Within optB88-vdW, a (010)-oriented surface of Zr3CN2 in Immm, #71 (thickness t = 6.9 Å) (remark: doubtful: it includes the strain energy of another functional's geometry) is found to have a surface energy γ of 1.79 J m⁻². A (11-20)-oriented surface of GaAlPSb in R3m, #160 (thickness t = 6.1 Å) was studied in PET-OMAD-S (machine-learned potential), where its surface energy γ equals 0.67 J m⁻². A (110)-oriented surface of rock-salt lithium chloride (thickness t = 20.0 Å) was studied in PBE, where its surface energy γ equals 0.30 J m⁻². A (010)-oriented surface of In2Ga2AlAs5 in Cm, #8 (thickness t = 8.2 Å) was studied in SCAN (remark: doubtful: it includes the strain energy of another functional's geometry), where its surface energy γ equals 0.65 J m⁻².